DFT results

HN(CH3)2 adsorbed on Ir(111) was studied in RPBE//rev-vdW-DF2 (remark: the same calculation in rev-vdW-DF2 missed its lab check), where its energy of adsorption (negative = exothermic) equals -0.54 eV and its formation energy E_f with respect to gaseous CH₄, NH₃ and H₂ equals 1.65 eV.
Al(iPr-amd)(C2H5)2 adsorbed on Al-terminated θ-CuAl2(001) (iPr-amd: N,N'-diisopropylacetamidinate) was studied in r2SCAN+rVV10//rev-vdW-DF2 (remark: the same calculation in rev-vdW-DF2 missed its lab check), where its energy of adsorption (negative = exothermic) equals -1.14 eV and its formation energy ΔEf with respect to solid aluminum and gaseous CH₄, NH₃ and H₂ equals 8.26 eV.
N₂ adsorbed on the Pt(111) surface was studied in rev-vdW-DF2 (remark: this method missed its lab check), where its energy of adsorption (negative = exothermic) equals -0.31 eV and its reaction energy of formation from gaseous NH₃ and gaseous H₂ equals 1.38 eV.
Within r2SCAN+rVV10//rev-vdW-DF2, adsorbed SiH₄ on the Si termination of C49-TiSi₂(021) (indexed with a < c < b) (remark: the same calculation in rev-vdW-DF2 missed its lab check) is found to have an energy of adsorption (negative = exothermic) of -0.21 eV.
CH₃OH(ads) on IrSi(011) (b < a < c setting) with outermost Si layer was studied in rev-vdW-DF2 (remark: this method missed its lab check), where its energy of adsorption (negative = exothermic) equals -0.98 eV and its formation energy E_f with respect to gaseous CH₄, H₂O and H₂ equals 0.20 eV.
Within RPBE-D3//r2SCAN+rVV10, MgCp2 adsorbed on Ge(100)-(2×1), with one Cl on each dimer atom (coverage 0.78 per nm², intact) (remark: not checked against measurements; at best metastable, as a reacted form is lower in r2SCAN+rVV10) is found to have an adsorption energy, defined as E(adsorbate/surface) − E(surface) − E(free adsorbate) of -0.43 eV.
CH₂CHCCH(ads) on β-Mo₂N(001) (Mo/N-term.) was studied in r2SCAN+rVV10//rev-vdW-DF2 (remark: the same calculation in rev-vdW-DF2 missed its lab check; the program warned about an electronic state), where its energy of adsorption (negative = exothermic) equals -3.97 eV and its reaction energy of formation from gaseous CH₄ and gaseous H₂ equals 3.66 eV.
Ru(Me-amd)2(CO)2 adsorbed on Ru(10-15) (Me-amd: N,N'-dimethylacetamidinate) was studied in optB88-vdW//rev-vdW-DF2 (remark: the same calculation in rev-vdW-DF2 missed its lab check; some starts fell apart, so it may be short-lived), where its energy of adsorption (negative = exothermic) equals -5.54 eV and its formation energy referenced to solid Ru and gas-phase CH₄, NH₃, H₂O and H₂ equals 7.14 eV.
Within r2SCAN+rVV10, SiH3(NMe2) adsorbed on hydroxylated rutile SnO2(110), with 4.7 terminal OH and 4.7 bridging OH per nm² (coverage 0.78 per nm², intact) (remark: not checked against measurements; depends on the slab's thickness) is found to have an adsorption energy, defined as E(adsorbate/surface) − E(surface) − E(free adsorbate) of -0.66 eV.
Br2 adsorbed on fluorinated α-Al2O3(0001), with 15.3 bridging F per nm² (coverage 0.73 per nm², intact) was studied in rev-vdW-DF2//r2SCAN+rVV10 (remark: not checked against measurements), where its adsorption energy, defined as E(adsorbate/surface) − E(surface) − E(free adsorbate) equals -0.18 eV.
Al(CH₃CH(CH₂)CH₃)2Cl* on Al-terminated Al₃Ta(110) was studied in RPBE//rev-vdW-DF2 (remark: the same calculation in rev-vdW-DF2 missed its lab check; a pose with a barely broken bond is lower; some starts fell apart, so it may be short-lived), where its energy of adsorption (negative = exothermic) equals -0.24 eV and its formation energy ΔEf with respect to solid aluminum and gaseous CH₄, HCl and H₂ equals 5.01 eV.
Within optB88-vdW//rev-vdW-DF2, SiH₂Br₂/t-WSi₂(112) (Si-terminated) (remark: the same calculation in rev-vdW-DF2 missed its lab check) is found to have an energy of adsorption (negative = exothermic) of -0.54 eV and a formation energy E_f with respect to gaseous HBr, SiH₄ and H₂ of -2.11 eV.
Within rev-vdW-DF2//r2SCAN+rVV10, InBr₃ on α-cristobalite SiO₂(101) with 4.9 single silanols per nm² (coverage 0.61 per nm², intact) (remark: the same calculation in r2SCAN+rVV10 missed its lab check; counts from the monomer, though the vapour can be largely dimers) is found to have an adsorption energy, defined as E(adsorbate/surface) − E(surface) − E(free adsorbate) of -1.04 eV.
Within optB88-vdW//rev-vdW-DF2, C₆H₆/t-MoSi₂(112) (Si-terminated) (remark: the same calculation in rev-vdW-DF2 missed its lab check) is found to have an energy of adsorption (negative = exothermic) of -0.87 eV and a reaction energy of formation from gaseous CH₄ and gaseous H₂ of 5.41 eV.
Within rev-vdW-DF2, Al(CH3CH(CH2)CH3)3 adsorbed on Al-terminated Al3Ti(110) (remark: this method missed its lab check) is found to have an energy of adsorption (negative = exothermic) of -1.11 eV and an E_f [reference phases: Al(s), CH₄(g), H₂(g)] of 6.69 eV.
CH3NC(CH3)NCH2 adsorbed on Al/Ni-terminated NiAl(110) was studied in optB88-vdW//rev-vdW-DF2 (remark: the same calculation in rev-vdW-DF2 missed its lab check), where its energy of adsorption (negative = exothermic) equals -2.41 eV and its formation energy E_f with respect to gaseous CH₄, NH₃ and H₂ equals 3.62 eV.